Calculated properties

Compound  Space group  Theory  Remark  Net moment [μB/atom]
ScIn2N3  P-3m1  r2SCAN  -  0.00
Y2PtP2S  P4/nmm  r²SCAN+rVV10  -  0.00
Sb2Te2S  R-3m  r²SCAN+rVV10  -  0.00
FeCoAl4  C2/m  r2SCAN  -  0.17
gadolinium aluminium garnet (Gd3Al5O12)  P-3m1  r2SCAN  -  0.00
Li2TaO3  I4/mmm  r2SCAN  -  0.00
C13Bi24  P-3  r²SCAN+rVV10  -  0.00
CoBeB  Pna21  r2SCAN  -  0.00
BaPt5In2  Pnnm  r2SCAN  -  0.00
gallium(III) arsenate (GaAsO4)  Pnc2  r²SCAN+rVV10  -  0.00
LaCo2AlO5  P1  r²SCAN+U  -  0.08
MnFeSc2O6  P31m  r2SCAN  -  0.00
Ca2TaTe4  P1  r2SCAN  -  0.00
ZrV2O5  Cmcm  r²SCAN+U+rVV10  -  0.00
Bi2ZrSnS6  Cmc21  r²SCAN+rVV10  -  0.00
TaVSbTe6  P2  r²SCAN+rVV10  the magnetic order is undecided  0.17